First-principles data

Formula	Space group	Theory	Remark	Electron effective mass [m_e]
Ag<sub>3</sub>BiK<sub>3</sub>P	R3m	PBEsol	doubtful	0.25
AgLuSe<sub>3</sub>Sr	Cmcm	r2SCAN	-	0.61
BeS<sub>2</sub>Zn	Pmn2<sub>1</sub>	LDA	-	0.39
H<sub>2</sub>I<sub>2</sub>OPb<sub>2</sub>S	Cm	optB86b-vdW	-	0.35